Computed values

N_O in a-InGaZnO4, at an O site originally bonded to Ga at 1.83 Å, Ga at 1.85 Å, Zn at 1.96 Å | DFT-r2SCAN (remark: a learned potential made the glass; not checked against measurements, and a related check on crystals missed; one site in one model) | reaction energy of filling the O vacancy (negative if favourable) (from ½N2, charge 0 when empty and -1 when filled, Fermi level at the conduction band minimum): 0.16 eV | reaction energy of filling the O vacancy (negative if favourable) (from ½N2, charge +2 when empty and -1 when filled, Fermi level at the conduction band minimum): 0.41 eV